DFT results

1. amorphous SiO₂ with 4.1 OH/nm², reaction O-[C5H15N2Si]* + MoCl5 → O-MoCl4* + [C5H15N2Si]Cl at a full inhibitor layer of tris(dimethylamino)(methyl)silane (bound by SiMe(NMe2)3 + H* → SiC5H15N2* + C2H7N; 1.4 per nm²), less one molecule per cell,, 1.45 nm² supercell, gas pressure 10 Pa: transition-state theory on optB88-vdW//r2SCAN+rVV10 (remark: not checked against measurements; one patch of a glass that a learned potential made; the slab has a lower form; with estimated vibrations) log10 of the rate constant of the reaction from the adsorbed state in s⁻¹ (400 °C) -10.1